According to r²SCAN+U, Ca2CoTeO6 (P21/c) (element: O, face: (0 0 1)) has an E_f(V_O) at the surface of 2.77 eV.